First-principles data

* Zn→Ni substitution (Zn in place of Ni) at the Σ3 (112)[1$\bar{1}$0] symmetric tilt GB in CsCl-structure NiAl, on the most open Ni site of the GB, 1 solute/0.80 nm²: DFT (r2SCAN) (remark: not checked against measurements) segregation energy from a substitutional site in bulk NiAl (negative if bound) -0.08 eV
* gaseous Rh(OAc)3: ωB97M-V//PBE0-D3(BJ) ground-state spin multiplicity 1
* a-Al$_{2}$O$_{3}$ with an OH site density of 7.2 sites/nm², reaction Mo(cht)(CO)3 → Mo(cht)(CO)2* + CO (Mo(cht)(CO)3 = tricarbonyl(cycloheptatriene)molybdenum) at a full inhibitor layer of aniline (bound by aniline + OH* → C6H6N* + H2O; 4.5 per nm²), surface cell area 1.11 nm², p = 10 Pa: transition-state theory on optB88-vdW//r²SCAN+rVV10 (remark: not checked against measurements; a structure isn't fully relaxed; from a constrained structure, not a true saddle; one patch of a glass that a learned potential made; other bonds change too; the slab has a lower form; with estimated vibrations) log10 of the rate constant of the reaction from the adsorbed state in s⁻¹ (250 °C) -73.6
* equilibrium in water between reactants [TaO(OH)$_{4}$(H$_{2}$O)]⁻ + H$_{3}$PO$_{4}$ and products [Ta(HPO$_{4}$)(OH)$_{4}$(H$_{2}$O)]⁻ + H$_{2}$O, ligand, in any protonation state: phosphate: ωB97M-V/SMD//B3LYP-D4 with 12 explicit outer waters plus a DLPNO-CCSD(T) correction found without them (remark: not checked against measurements, and ωB97M-V/SMD's mean absolute error on binding constants is 1.8 log units) log10 of the equilibrium constant at 25 °C 3.3
* wurtzite Al0.75Sc0.25N with B on 4.17% of the cation sites, stress-free, one quasi-random Al34Sc12B2N48 cell: DFT-PBEsol (remark: the same calculation in r2SCAN+rVV10 missed its lab check) electromechanical coupling kt² 17.6 %
* TiSi$_{2}$(001) (Strukturbericht C54, clean surface), surface Si atom (bonded to 2 Si and 4 Ti, and to B of the adsorbate; 0.1 Å above the adsorbate-free surface's top heavy atom) beside reacted B2H6 (rearranged), coverage 0.64 × 10¹⁴ cm⁻²: r²SCAN+rVV10 (remark: the thin slab distorts; the surface is metastable, as it has a lower form; other products may be lower) shortest bond length Si-Si 2.55 Å, longest bond length Si-Si 2.56 Å, shortest bond length Si-Ti 2.66 Å, longest bond length Si-Ti 2.87 Å, bond length Si-B (to the adsorbate) 2.05 Å
* reaction chain-C6* → CCCC* + C2* on Si-terminated tetragonal MoSi2(112), chain-C6: a chain of bare carbon atoms: optB88-vdW//rev-vdW-DF2 (remark: not checked against measurements) reaction energy (each species adsorbed separately) 1.23 eV
* a-SiO$_{2}$ with an OH site density of 4.1 sites/nm², reaction O-H* + Mo(C6H6)2 → O-Mo(C6H6)(C6H6·H)* at a full inhibitor layer of (dimethylamino)trimethylsilane (bound by SiMe3(NMe2) + H* → SiC3H9* + C2H7N; 2.8 per nm²), less one molecule per cell,, simulation cell cross-section 1.45 nm²: r²SCAN+rVV10 (remark: one patch of a glass that a learned potential made; the slab has a lower form) Bader charge of the reacting O atom at the transition state -1.47 e, Bader charge of the reacting H atom at the transition state 0.36 e, Bader charge of the reacting Mo atom at the transition state 1.29 e, Bader charge of the reacting C atom at the transition state -0.28 e
* adsorbed CHF$_{3}$ on a bare β-Si$_{3}$N$_{4}$ (0001) surface, molecularly adsorbed at 0.67 per nm²: HSE06-D3//r²SCAN+rVV10 (remark: not checked against measurements; the surface is metastable, as it has a lower form; at best metastable, as a reacted form is lower in r2SCAN+rVV10) adsorption energy (negative if bound) -0.77 eV
* zincblende GaP, $\mathrm{Ga_{i}}$, most favourable atomic arrangement for each defect charge: hybrid DFT (HSE06) (remark: not checked against measurements) relaxation volume (charge +1, Fermi level at the valence band top) 19.2 Å³, relaxation volume (charge +1, Fermi level at the conduction band bottom) 16.0 Å³, slope of the formation energy with tensile biaxial strain in the (001) plane (charge +1, Fermi level at the valence band top) -120 meV/%, slope of the formation energy with tensile strain under uniaxial stress along [110] (charge +1, Fermi level at the valence band top) -59 meV/%
* Sc,Ta-codoped polar orthorhombic Hf$_{0.5}$Zr$_{0.5}$O$_{2}$ (Pca2₁) with 3.12% Sc and 3.12% Ta on the cation sites, zero stress, single Hf$_{15}$Zr$_{15}$ScTaO$_{64}$ SQS, homogeneous polarization switching via the tetragonal phase: DFT (r2SCAN) (remark: not checked against measurements) switching barrier 62.1 meV per formula unit, energy of the reversed state relative to the start, with the dopants left in place 0.3 meV per formula unit, spontaneous polarization (half the charge switched along c) 51.9 μC/cm²
* InF$_{3}$ (01$\bar{1}$2), reaction In* + 3 F* + 3 HCOOH(g) → In vacancy + In(HCOO)3(g) + 3 HF(g) at a top In atom (originally bonded to 6 F), 1.17 nm^2 surface supercell: ωB97M-V//r²SCAN+rVV10 (remark: r2SCAN+rVV10 missed its lab check on which materials etch) overall reaction energy per atom removed 3.46 eV
* single iron atom supported on bare m-HfO$_{2}$($\bar{1}$11), not reacted with the substrate: rev-vdW-DF2 (remark: the same calculation in r2SCAN+rVV10 missed its lab check; rests on an intact structure that is metastable against reacting with the surface) binding energy against the free atom (positive if bound) 1.77 eV
* NO$_{2}$⁻ formation by electron attachment to gas-phase ClNO$_{2}$ with loss of a neutral chlorine atom: CCSD(T)//ωB97X-D3(BJ) (remark: not checked against measurements) thermochemical threshold energy at 0 K -0.86 eV
* YAG (Y$_{3}$Al$_{5}$O$_{12}$) (Ia$\bar{3}$d, cubic), $\mathrm{Ga_{Y}}$: hybrid DFT (HSE06) (remark: the host's gap may be too narrow) transition level above valence band (+1/0) 0.81 eV, transition level below conduction band (+1/0) 5.48 eV, transition level above valence band (0/-2) 4.99 eV, transition level below conduction band (0/-2) 1.30 eV
* Al$_{2}$O$_{3}$ layer on the (0001) surface of GaN, Al atom (bonded to 3 O at 1.74 to 1.85 Å and 1 Al at 2.65 Å; 1.6 Å from the defect's centre; 4.6 Å into the amorphous Al2O3 from the interface at the Ga face (0001) of GaN) at an O vacancy (charge 0; 4.8 Å into the amorphous Al2O3 from the interface at the Ga face (0001) of GaN) in a stack: HSE06 ΔSCF (remark: atoms' shifts narrowly missed their lab check; one small model of the interface; the glass has partly ordered; the frozen core made Al's shifts 12% off in test molecules) core-level Al 2p binding-energy shift (relative to the same atom without the defect) -0.73 eV